DFT results

Task: estimate the PBEsol result for Cs2AuCl4 (space group I4/mmm, No. 139).
Answer: formation energy per atom -1.32 eV per atom

Q: What does PBE give for Na3CuI4 (space group P-43m, No. 215)?
A: The formation energy per atom is -1.03 eV per atom.

Q: What does PBEsol give for Co2Ni2SnSi7 (space group Fmm2, No. 42) (remark: doubtful: it includes the strain energy of another functional's geometry)?
A: The formation energy per atom is -0.42 eV per atom.

Task: estimate the PBEsol result for RhCuAl3 (space group P-3m1, No. 164) (remark: doubtful: it includes the strain energy of another functional's geometry).
Answer: formation energy per atom -0.58 eV per atom

Task: estimate the r2SCAN result for ZrS2 (space group P42/nmc, No. 137).
Answer: formation energy per atom -1.60 eV per atom
In experiments on ZrS2 (α, P-3m1), the formation enthalpy is -577.39 kJ/mol, or -1.9948 eV/atom (298 K).

Q: What does PBE give for Ba3TaPb2O9 (space group P4/mmm, No. 123)?
A: The formation energy per atom is -2.15 eV per atom.

Q: What does MACE-MPA-0 (machine-learned potential) give for SnSi3C2Ge2 (space group Pmm2, No. 25) (remark: doubtful: it relaxed to a cell whose proportions differ from the given one's by over 8%)?
A: The formation energy per atom is 0.24 eV per atom.

Task: estimate the PBEsol+D3(BJ) result for Zn7S4Se3 (space group R3m, No. 160) (remark: doubtful: it includes the strain energy of another functional's geometry).
Answer: formation energy per atom -0.74 eV per atom